First-principles data

When the (210) surface of Mg2Cd2Te3Se (C2) is calculated with r²SCAN+rVV10, the surface energy is 0.45 J m-2.

When MoZr6Y17O36 (P1, #1) is calculated with r²SCAN, the formation energy is -3.62 eV/atom.

When Co2Si-type Sr2Ge is calculated with HSE06, the theoretical min. direct gap is 0.81 eV and the theoretical band gap including spin-orbit coupling is 0.81 eV.

We ran r²SCAN+rVV10 on BiSb2 (P-3m1) and found that its shear modulus G is 23 GPa and its Young's modulus is 58 GPa.

When Sb_Se in C6H4B2N2SeCl6 (C2/c, #15) is calculated with r²SCAN+rVV10, against HSE06's band edges, the donor transition level below the conduction band minimum is 1.60 eV, the acceptor level above the VBM is 2.22 eV and the min(ET − EV, EC − ET) for the deepest defect level is 1.00 eV.

We ran r²SCAN on the (10-14) surface of UZrC2 (R-3m) and found that its r²SCAN adsorption energy E_ads of molecularly adsorbed H2O is -0.72 eV.

We ran DD-r²SCANH with spin-orbit coupling on AgInSe2O8 (C2/m, #12) and found that its energy by which the lowest direct gap exceeds the band gap with the DD-r2SCANH functional is 0.17 eV.

When the Au2CdGeTeSe3(110) surface (Cm, #8) is calculated with r²SCAN+rVV10 (remark: perhaps lowered by a distortion), the surface energy is 0.33 J m-2.

We ran a fit to the RPA's screening (on r²SCAN's bands) on SnSbSe2Cl (Pnma) and found that its range-separation parameter of the model dielectric function is 1.16 Å⁻¹.

When GeMo7S16 (Cm, #8) is calculated with r²SCAN+D4, the magnetic moment is 0.00 μ_B/atom.

We ran r²SCAN on CuBa4 (Cmce, #64) and found that its max. atomic moment is 0.07 Bohr magnetons, its μ0M is 0.02 T and its absolute spin polarisation at the Fermi level is 25 %.

We ran r²SCAN on Nb4BaK3O12 (Im-3m, #229) and found that its bulk elastic modulus is 193 GPa.

We ran r²SCAN on the Au2Pd3Sc(010) surface (Cmmm, #65) and found that its work function Φ is 4.59 eV.

We ran r²SCAN, against HSE06's band edges on interstitial Fe in Ba2Bi2O5 (P21/c) and found that its donor transition level below the conduction band minimum is 0.27 eV and its min(ET − EV, EC − ET) for the deepest defect level is 1.10 eV.

We ran r²SCAN+rVV10 on TiScTlO4 (P4/nmm, #129) and found that its cell volume per atom is 13.5 A^3/atom.

When CeNaRb2Br6 (Fm-3m, #225) is calculated with r²SCAN+rVV10 (remark: the magnetic order is undecided), the magnetic moment is 0.10 μ_B/atom.